DFT results

Compound & System & Theory & Remark & Result \\
\hline
the reaction SiH2F2* → SiHF2* + H* on Mo(321) & - & harmonic transition-state theory on optB88-vdW//rev-vdW-DF2 & the same calculation in rev-vdW-DF2 missed its lab check on barriers; it probably has a faster way to split & log10 of the forward rate constant in s⁻¹ (200 °C) 12.9; log10 of the forward rate constant in s⁻¹ (300 °C) 12.9; log10 of the forward rate constant in s⁻¹ (400 °C) 12.9; log10 of the backward rate constant in s⁻¹ (300 °C, per site at unit coverages) 6.2; log10 of the reaction probability per collision from the gas (300 °C) 0.0 \\
Al–ligand bond scission in Al(CH$_{3}$CH(CH$_{2}$)CH$_{3}$)F* yielding AlF* and CH$_{3}$CH(CH$_{2}$)CH$_{3}$* on the Al/Rh-terminated (110) surface of RhAl & - & harmonic transition-state theory on rev-vdW-DF2 & this method missed its lab check on barriers & log10 of the forward rate constant in s⁻¹ (200 °C) 7.5; log10 of the forward rate constant in s⁻¹ (300 °C) 8.4; log10 of the forward rate constant in s⁻¹ (400 °C) 9.0; log10 of the backward rate constant in s⁻¹ (300 °C, per site at unit coverages) 8.9 \\
loss of one Cl atom from adsorbed MoOCl to the surface, forming MoO* and Cl*, on Si-terminated Mo$_{3}$Si(110) & - & harmonic transition-state theory on optB88-vdW//rev-vdW-DF2 & the same calculation in rev-vdW-DF2 missed its lab check on barriers & log10 of the forward rate constant in s⁻¹ (200 °C) 2.9; log10 of the forward rate constant in s⁻¹ (300 °C) 4.6; log10 of the forward rate constant in s⁻¹ (400 °C) 5.7; log10 of the backward rate constant in s⁻¹ (300 °C, per site at unit coverages) 10.3 \\
loss of one I atom from adsorbed SiCl$_{3}$I to the surface, forming SiCl$_{3}$* and I*, on Si-terminated TaSi$_{2}$(10$\bar{1}$2) & - & harmonic transition-state theory on r²SCAN+rVV10//rev-vdW-DF2 & the same calculation in rev-vdW-DF2 missed its lab check on barriers & log10 of the forward rate constant in s⁻¹ (200 °C) 9.3; log10 of the forward rate constant in s⁻¹ (300 °C) 9.9; log10 of the forward rate constant in s⁻¹ (400 °C) 10.3; log10 of the reaction probability per collision from the gas (300 °C) -2.9 \\
the reaction CH3CH* → CH3C* + H* on Ni(111) & - & harmonic transition-state theory on RPBE//rev-vdW-DF2 & - & log10 of the forward rate constant in s⁻¹ (200 °C) 11.9; log10 of the forward rate constant in s⁻¹ (300 °C) 12.2; log10 of the forward rate constant in s⁻¹ (400 °C) 12.3; log10 of the backward rate constant in s⁻¹ (300 °C, per site at unit coverages) 6.3 \\
the reaction CH2N* → HCN* + H* on Ni/Si-terminated NiSi(010) (axes b < a < c) & - & harmonic transition-state theory on RPBE//rev-vdW-DF2 & - & log10 of the forward rate constant in s⁻¹ (200 °C) 4.2; log10 of the forward rate constant in s⁻¹ (300 °C) 5.8; log10 of the forward rate constant in s⁻¹ (400 °C) 7.0; log10 of the backward rate constant in s⁻¹ (300 °C, per site at unit coverages) 4.6 \\
Ru(OH)F$_{4}$* dissociation to RuOF$_{4}$* + H* at the (0001) surface of ruthenium & - & harmonic transition-state theory on r²SCAN+rVV10//rev-vdW-DF2 & the same calculation in rev-vdW-DF2 missed its lab check on barriers & log10 of the forward rate constant in s⁻¹ (200 °C) 3.6; log10 of the forward rate constant in s⁻¹ (300 °C) 5.3; log10 of the forward rate constant in s⁻¹ (400 °C) 6.5; log10 of the backward rate constant in s⁻¹ (300 °C, per site at unit coverages) 3.2 \\
reaction (EtCp)* → cyclo[C(CHCH3)CHCHCHCH]* + H* on Si-terminated CoSi2(111) & - & harmonic transition-state theory on optB88-vdW//rev-vdW-DF2 & the same calculation in rev-vdW-DF2 missed its lab check on barriers; the barrier may be too low, as DFT didn't follow the whole path & log10 of the forward rate constant in s⁻¹ (200 °C) 3.9; log10 of the forward rate constant in s⁻¹ (300 °C) 5.4; log10 of the forward rate constant in s⁻¹ (400 °C) 6.5; log10 of the backward rate constant in s⁻¹ (300 °C, per site at unit coverages) 4.3 \\
decomposition of HfNF* into HfF* and N* over Hf/N-terminated HfN(100) & - & harmonic transition-state theory on RPBE//rev-vdW-DF2 & the saddle has no imaginary mode on a rigid slab; the program warned about an electronic state & log10 of the forward rate constant in s⁻¹ (200 °C) -18.4; log10 of the forward rate constant in s⁻¹ (300 °C) -12.8; log10 of the forward rate constant in s⁻¹ (400 °C) -8.9 \\
Al(acac)* → Al* + acac* on the Co(0001) surface & acac: acetylacetonate & harmonic transition-state theory on optB88-vdW//rev-vdW-DF2 & the same calculation in rev-vdW-DF2 missed its lab check on barriers; the barrier may be far too high, as the path may not begin at the reactant's lowest pose & log10 of the forward rate constant in s⁻¹ (200 °C) -6.8; log10 of the forward rate constant in s⁻¹ (300 °C) -3.7; log10 of the forward rate constant in s⁻¹ (400 °C) -1.5; log10 of the backward rate constant in s⁻¹ (300 °C, per site at unit coverages) 10.2 \\
surface reaction Co(CO)$_{2}$(NO)_ads → Co(CO)$_{2}$_ads + NO_ads at the Al/Co-terminated (110) surface of CoAl & - & harmonic transition-state theory on r²SCAN+rVV10//rev-vdW-DF2 & the same calculation in rev-vdW-DF2 missed its lab check on barriers; the energy of spin polarization is rev-vdW-DF2's; the slab's lower magnetic state isn't used & log10 of the forward rate constant in s⁻¹ (200 °C) 3.8; log10 of the forward rate constant in s⁻¹ (300 °C) 5.3; log10 of the forward rate constant in s⁻¹ (400 °C) 6.3; log10 of the backward rate constant in s⁻¹ (300 °C, per site at unit coverages) 4.6 \\
surface step Nb(CH$_{3}$O)* + H* → Nb* + CH$_{3}$OH* over Si-terminated NbSi$_{2}$(10$\bar{1}$2) & - & harmonic transition-state theory on rev-vdW-DF2 & this method missed its lab check on barriers; a much lower path may exist & log10 of the forward rate constant in s⁻¹ (200 °C, per site at unit coverages) -13.1; log10 of the forward rate constant in s⁻¹ (300 °C, per site at unit coverages) -8.7; log10 of the forward rate constant in s⁻¹ (400 °C, per site at unit coverages) -5.6 \\